| Crystal | Space group | Case | Functional | Remark | Binding energy of the lowest-energy configuration found (positive = attractive) [eV] |
|---|---|---|---|---|---|
| cubic Al | Fm$\bar{3}$m, cubic | substitutional-interstitial Ti-O pair (Ti on the Al site), supercell, N$_{sites}$ = 108 | RPBE on rescaled r2SCAN geometries | not checked against measurements; takes r2SCAN's k-mesh correction, which is too large for this functional; the interaction reaches far, so further shells and periodic images may matter | 0.100 |